First-principles data

With DD-RSH-CAM, we obtain for a palladium-for-aluminum substitution (Pd_Al) in InAlP2 (space group P-4m2, no. 115) a nearest-neighbour Pd–P distance, charge state -2 of 2.40 Å and an off-center displacement of Pd (charge state -2) of 0.01 Å.